First-principles data

Q: What does PBEsol give for rhombohedral V2Ca3O6 in R-3c, No. 167?
A: The net magnetization is 0.27 μB/atom.

Task: estimate the r2SCAN result for rhombohedral Ni2Mn3CoFe2 in R3m, No. 160.
Answer: net magnetization 2.50 μB/atom

Q: What does r2SCAN give for tetragonal Zr2Mn2CGe2 in I4/mmm, No. 139?
A: The net magnetization is 0.93 μB/atom.

Q: What does PBEsol give for tetragonal CoFe2B2 in P4/mbm, No. 127?
A: The net magnetization is 0.84 μB/atom.

Q: What does PBEsol give for Fe4PtNi in Cmmm (-0.8% biaxial strain in the (001) plane)?
A: The net magnetization is 1.85 μB/atom.

Task: estimate the PBEsol result for monoclinic Mn6S4SeTe in Cm, No. 8 (uniaxially strained by +1.5% along [001]) (remark: not the ground state).
Answer: net magnetization 2.32 μB/atom

Q: What does r2SCAN+SOC give for tetragonal Fe2PuSi2 in I4/mmm, No. 139 (remark: not the ground state)?
A: The net magnetization is 0.22 μB/atom.

Task: estimate the r2SCAN result for rhombohedral FeAlO3 in R3c, No. 161 (remark: not the ground state).
Answer: net magnetization 1.00 μB/atom
Experimentally, FeAlO3 (orthorhombic, Pna21) has a saturation moment per atom of 0.08 μB (powder, approximate, spontaneous magnetization per Fe).

Q: What does r2SCAN give for rhombohedral CrNb2ZrC4 in R3m, No. 160?
A: The net magnetization is 0.29 μB/atom.

Task: estimate the r2SCAN+D3(BJ) result for Hf2VS2Se4 in P-3m1 (+1.6% uniaxial strain along [0001]).
Answer: net magnetization 0.12 μB/atom

Q: What does r2SCAN give for tetragonal Al5FeMn4 in P4/mmm, No. 123 (remark: doubtful: it relaxed to a cell whose proportions differ from the given one's by over 8%)?
A: The net magnetization is 1.28 μB/atom.

Q: What does PBEsol+U give for monoclinic GaFeInF6 in C2, No. 5 (AFM ↑↑↓↓)?
A: The net magnetization is 0.00 μB/atom.